Q: What does r2SCAN give for Pb5Bi2O4F8 in I4/mmm?
A: The electronic permittivity is 4.30.

Task: estimate the r2SCAN result for KAlPo2 in I4/mcm.
Answer: electronic permittivity 7.01

Task: estimate the r2SCAN result for LaThTaO6 in P-62c.
Answer: electronic permittivity 4.31, lowest optical vibration at Γ 61 cm⁻¹, highest vibration at Γ, with the longitudinal shift 766 cm⁻¹ and mean frequency of the polar vibrations 146 cm⁻¹

Task: estimate the r2SCAN result for K3TaO4 in Pmn21.
Answer: electronic permittivity 2.37, lowest optical vibration at Γ 48 cm⁻¹, highest vibration at Γ, with the longitudinal shift 838 cm⁻¹ and mean frequency of the polar vibrations 166 cm⁻¹

Task: estimate the r2SCAN result for 1T-Sc2CCl2 in P-3m1.
Answer: electronic permittivity 6.73

Task: estimate the r2SCAN result for ZnSb2O3Cl2 in Pnma.
Answer: electronic permittivity 3.95

Q: What does PBE give for NaBiF4 in P4/mmm?
A: The electronic permittivity is 2.78, the lowest optical vibration at Γ is 68 cm⁻¹, the highest vibration at Γ, with the longitudinal shift is 396 cm⁻¹ and the frequency of Na with the other atoms held is 158 cm⁻¹.

Task: estimate the r2SCAN result for Li2Si7O15 in Aem2.
Answer: electronic permittivity 2.33

Q: What does HSE06 give for RbGeCl3 in P21/m?
A: The electronic permittivity is 2.67, the lowest optical vibration at Γ is 20 cm⁻¹ and the highest vibration at Γ, with the longitudinal shift is 334 cm⁻¹.

Task: estimate the HSE06+D3 result for CaZn2P2 in P-3m1.
Answer: electronic permittivity 9.03, lowest optical vibration at Γ 102 cm⁻¹ and highest vibration at Γ, with the longitudinal shift 366 cm⁻¹

Q: What does r2SCAN give for KNaSe3 in Cmc21?
A: The electronic permittivity is 6.55.

Task: estimate the r2SCAN result for K2(NO3)(N3) in Amm2.
Answer: electronic permittivity 2.30, lowest optical vibration at Γ -74 cm⁻¹ and highest vibration at Γ, with the longitudinal shift 2189 cm⁻¹